Simulation summary

Compound, Space group, System, Functional, Remark, Result
orthorhombic AuBa, No. 62, "crystal structure from r²SCAN, cell edges b, c, a in order of increasing length", PBEsol + Boltzmann transport with a constant mean free path, not checked against measurements, "transverse orbital magnetoresistance Δρ/ρ (averaged over three axes, with field times mean free path at 100 T nm) 2.4 %; transverse orbital magnetoresistance Δρ/ρ (averaged over three axes, with field times mean free path at 1000 T nm) 79 %; longitudinal orbital magnetoresistance Δρ/ρ (averaged over three axes, with field times mean free path at 100 T nm) 1.4 %; longitudinal orbital magnetoresistance Δρ/ρ (averaged over three axes, with field times mean free path at 1000 T nm) 29 %"
amorphous SiO2 with 4.1 OH per 100 Å² of surface, -, "reaction O-H* + Zr(NMe2)4 → O-Zr(NMe2)3* + HNMe2 (Zr(NMe2)4 = tetrakis(dimethylamido)zirconium) at a full inhibitor layer of bis(dimethylamino)dimethylsilane (bound by SiMe2(NMe2)2 + H* → SiC4H12N* + C2H7N; 2.1 per nm²), less one molecule per cell,, cell footprint 1.45 nm², gas pressure set to 10 Pa", transition-state theory on rev-vdW-DF2//r2SCAN+rVV10, not checked against measurements; an upper limit; one patch of a glass that a learned potential made; the reference layer relaxed to a lower form; the slab has a lower form; with estimated vibrations, Arrhenius activation energy of desorption of the gaseous product (250 °C) 0.46 eV; log10 of the rate constant of desorption of the gaseous product in s⁻¹ (250 °C) 13.0; log10 of the reaction probability per collision (250 °C) 0.0
the gas-phase reaction Zr(NMe2)3(OH) → Zr(NMe2)3 + OH, -, -, a collision-limit estimate on ωB97M-V//PBE0-D3(BJ), not checked against measurements, log10 of an upper bound on the high-pressure rate constant in s⁻¹ (200 °C) -42.6; log10 of an upper bound on the high-pressure rate constant in s⁻¹ (300 °C) -32.3; log10 of an upper bound on the high-pressure rate constant in s⁻¹ (400 °C) -25.1
the gas-phase insertion HfCl4 + SiF2 → Hf(SiClF2)Cl3, -, -, PW6B95-D3(BJ)//ωB97X-D3(BJ), the same calculation in ωB97M-V missed its lab check on activation energies; DFT didn't confirm the whole path, "transition-state enthalpy at 298 K (relative to the separated reactants, singlet path, step 1 of 2) -37.8 kJ/mol"
pseudomorphic Ag on Fe(100), -, -, PBEsol, the same calculation in r2SCAN+rVV10 missed its lab check on wetting, "energy per atom to add monolayer 1 from the unstrained bulk metal (negative if it wets) -0.37 eV; energy per atom to add monolayer 2 from the unstrained bulk metal -0.01 eV; energy per atom to add monolayer 3 from the unstrained bulk metal 0.02 eV; change in surface energy from the first monolayer, against the bulk metal -0.77 J/m²; binding energy per atom of the first monolayer against free atoms (positive if bound) 3.46 eV; energy per atom to bury the first monolayer under the substrate's top layer 1.43 eV"
CH3C(N)NC(CH)O adsorbed on Cu(111), -, -, rev-vdW-DF2, -, shortest bond from adsorbate C to surface Cu 1.98 Å; shortest bond from adsorbate N to surface Cu 1.93 Å; longest C-C bond length within the adsorbate 1.50 Å; C-O bond length within the adsorbate 1.23 Å; longest C-N bond length within the adsorbate 1.44 Å
Ru(0001)-(2×2) with 0.25 ML of O in hcp sites, -, "C atom (bonded to H and 2 C; one of 3 alike) of intact adsorbed MgCp2, surface coverage 0.99 nm⁻²", PBEsol ΔSCF on r2SCAN+rVV10 geometries, "not checked against measurements; partly dissociated, with a bond stretched by over 18%", "core-level C 1s binding-energy shift (relative to C bonded to H, 2 C and Mg in gaseous MgCp2, after adding the adsorbate-free surface's work function) -1.02 eV"
tetragonal AlTi, No. 123, "V_Ti–F complex, F coordinated by 4 Ti, one Al displaced from its lattice site onto the Ti sublattice", PBEsol on rescaled r2SCAN geometries, "not checked against measurements; run without spin, though r2SCAN would give the crystal moments", "binding energy of interstitial F to the vacancy (positive if they attract, without zero-point energy) 1.14 eV; binding energy of interstitial F to the vacancy (positive if they attract, with zero-point energy from r2SCAN) 1.15 eV"
5-layer stack of MoS2 in AbA BcB CbC AcA CbC stacking, -, "site order: bottom to top, uppercase = anion", optB86b-vdW, not checked against measurements, calculated band gap 1.0 eV
a-Si3N4 slab terminated by NH2 (4.3 nm⁻²) and NH (4.3 nm⁻²), -, "bis(cyclopentadienyl)cobalt adsorbed, 1.16 nm² supercell", optB88-vdW//r2SCAN+rVV10, not checked against measurements; one patch of a glass that a learned potential made; the slab has a lower form, molecular adsorption energy (negative if bound) -0.83 eV
the reaction Al(C2H5)2(acac)* → Al(C2H5)(acac)* + C2H5* on Al-terminated RuAl(100), -, acac: acetylacetonate, harmonic transition-state theory on rev-vdW-DF2, this method missed its lab check on barriers, "log10 of the forward rate constant in s⁻¹ (200 °C) 6.4; log10 of the forward rate constant in s⁻¹ (300 °C) 7.4; log10 of the forward rate constant in s⁻¹ (400 °C) 8.1; log10 of the backward rate constant in s⁻¹ (300 °C, per site at unit coverages) 5.8; log10 of the reaction probability per collision from the gas (300 °C) 0.0"
InGaZnO4, P2/m, "Si on Ga's site next to interstitial O, Ga and Zn ordered in rows, charge 0, spin 1/2, about C1 symmetry, nucleus: In with 6 O at 2.14 to 2.26 Å, 3.59 Å from the atom with the most spin", r2SCAN on HSE06 geometries, this charge is never the stable one, net spin on the atom (in its Voronoi cell) 0.000 electrons